Calculated properties

As measured, In (A6, I4/mmm) has a shear modulus of 3.68 GPa. As measured, In (I4/mmm) has a Young's modulus of 10.7 GPa (298 K). Within DFT (PBE), fcc indium is found to have an average DOS within approximately ±0.2 eV of the Fermi level of 0.485 states/eV per atom, a mean Fermi velocity ⟨v$_{F}$⟩ of 13.66 10⁵ m/s, a G$_{H}$ of 3.04 GPa, a VRH Young's modulus of 8.88 GPa, an elastic modulus C$_{11}$ of 35.64 GPa and an elastic modulus C$_{12}$ of 34.77 GPa.